- CaTiN2 [P4/nmm, #129]: DD-r2SCANH calculated VBM–CBM gap 2.07 eV
- TeBrO3F5 [P21/c]: r2SCAN+rVV10 magnetic moment 0.00 μB per atom
- Ca2NdTaO6 [Pc, #7]: HSE06 hybrid DFT density 6.20 g cm⁻³, decomposition energy (negative if stable) -9 meV/atom
- ZnSnN2 [P3m1, #156]: DD-r2SCANH with spin-orbit coupling energy by which the lowest direct gap exceeds the band gap with the DD-r2SCANH functional 0.27 eV
- inverse spinel NiFe2O4 [Imma, #74]: HSE06 hybrid DFT cutoff MFP giving half of the total lattice thermal conductivity at 300 K by the BTE with the HSE06 hybrid functional 192.6 nm, relative contribution of four-phonon processes to the scattering of heat-carrying modes at 300 K, from the Boltzmann transport equation with HSE06 4.4 %
- Li6Ni9FeO20 [P-1, #2]: r2SCAN+U formation enthalpy -1.29 eV/atom
- Na3Sr3Cd [Imm2, #44]: r2SCAN meta-GGA rms electron velocity at the Fermi level 5.22 10⁵ m/s, plasma energy along the a direction 3.17 eV, unscreened plasma frequency along b 3.95 eV, ħω_p,c 3.53 eV
- C15 MgZn2(110) slab [Fd-3m, #227]: r2SCAN meta-GGA vacuum work function 4.38 eV
- KBaCu2Te4 [I4mm, #107]: r2SCAN+rVV10 magnetic moment 0.00 μB per atom
- CaPt4In6 [I-42m, #121]: the bands' velocities (r2SCAN, with PBEsol's spin-orbit correction) bare plasma frequency from the r2SCAN functional, after any correction for spin-orbit effects 2.35 eV
- Hf4ZrN4 [I4/m]: r2SCAN meta-GGA second-highest principal plasma energy divided by the highest 1, flat-surface absorptance averaged over the solar spectrum 37 %, visible light transmission (VLT) at 10 nm film thickness 24 %, −ε1/ε2 at 633 nm 0.16, 633 nm reflectivity 63 %, reflectance difference between polarizations at 633 nm 10 points
- ZrAs [Fm-3m]: r2SCAN meta-GGA phonon-limited resistivity at 300 K along the most conductive direction (r2SCAN, with any spin-orbit correction) 41.07 uOhm cm
- Rh2O3(II)-type Fe2O3 [Pbcn, #60]: r2SCAN+U bulk modulus B 215 GPa; vs measured: Fe2O3 (hematite, R-3c): bulk modulus 207 GPa (298 K, adiabatic, polycrystalline average)
- spinel ZnCo2O4, temperature: 300: r2SCAN+U maximum directional κL at 300 K from the r2SCAN+U phonon Boltzmann transport equation 61.52 W/(m K), average κL at 300 K without isotope scattering (r2SCAN+U, phonon BTE) 64.19 W/(m K), relative weight of four-phonon processes in the scattering of heat-conducting phonons at 300 K (r2SCAN+U Boltzmann transport) 3.8 %, r2SCAN+U BTE phonon MFP at 50% thermal conductivity accumulation at 300 K 246.8 nm, r2SCAN+U phonon thermal conductivity in the a direction at 300 K from Boltzmann transport theory 61.52 W/(m K), b-axis lattice thermal conductivity κl at T = 300 K from Boltzmann transport theory at the r²SCAN+U level 61.52 W/(m K)
- Ba3Al3N5 [P-1]: r2SCAN meta-GGA density 5.24 g cm⁻³, decomposition energy (negative if stable) 42 meV/atom, crystal binding energy relative to isolated atoms 4.89 eV/atom
- Sr2PtAs2 [C2/m, #12]: r2SCAN meta-GGA magnetic moment 0.00 μB per atom